Computed values

The (11-20) surface of InAl3P4 (P3m1) (7.9 Å film) was studied in PBE, where its ionization potential equals 5.67 eV.